First-principles data

1. bare (110)-oriented tungsten surface, In atom (bonded to 4 W of the surface) of reacted InCl3 (split into In (on W) and 3 × Cl (on W)), areal coverage of 0.88 per square nanometer: r2SCAN on r2SCAN+rVV10 geometries (remark: other products may be lower) Bader atomic charge q(In) in the electronic ground state 0.11 e, final-state partial charge on In from Bader analysis, including the charge of the core hole 0.03 e, Bader electrons gained by the adsorbate upon core-hole creation (overestimates the charge transfer) 1.06
2. tantalum nitride Ta₅N₆ (space group P6₃/mcm), In substituting for Ta, lowest-energy inequivalent site: r2SCAN meta-GGA net Bader charge of indium 1.80 e, local magnetic moment on In 0 μB, relaxation volume ΔV_rel 4.1 Å3, shortest In-N interatomic distance 2.19 Å
3. niobium silicide NbSi₂ (space group P6₂22), vacancy-assisted In migration, on the Si sublattice, in a pair with one Si vacancy: r2SCAN meta-GGA indium Bader net charge in the minimum-energy state 0.04 e, In magnetic moment in the lowest-energy configuration 0 μB, relaxation volume in the lowest-energy state 7.7 Å3, shortest In-Nb distance in the lowest-energy state 2.69 Å, shortest In-Si distance in the lowest-energy state 2.71 Å
4. tantalum carbide TaC (space group Fm3̄m), vacancy-assisted In migration, on the C sublattice, in a pair with one C vacancy: r2SCAN meta-GGA net Bader charge of the In atom in the transition state -0.28 e, magnetic moment of In at the transition state 0 μB, relaxation volume at the saddle point 22.1 Å3, closest In-C contact in the saddle-point configuration 2.09 Å, closest In-Ta contact in the saddle-point configuration 2.50 Å
5. iridium oxide IrO₂ (space group P4₂/mnm), In interstitial: r2SCAN meta-GGA net Bader charge of indium 1.85 e, local magnetic moment on In 0 μB, relaxation volume ΔV_rel 16.7 Å3, shortest In-O interatomic distance 2.05 Å, shortest In-Ir interatomic distance 2.49 Å